Computed values

Compound, Symmetry, System, Theory, Remark, Highest optical phonon frequency at Γ [1/cm]
Pb₂SSnTe₂, No. 156, +0.8% isotropic strain within the (0001) plane, DFT-PBEsol, without LO-TO splitting, 174
Ag₃NbS₄, No. 215, -, DFT-r2SCAN, without LO-TO splitting, 389
Cu₃HfS₄, No. 215, -, vdW-DF2, without LO-TO splitting, 347
Cl₄Cu₂Mg, No. 111, -, DFT-r2SCAN, without LO-TO splitting, 349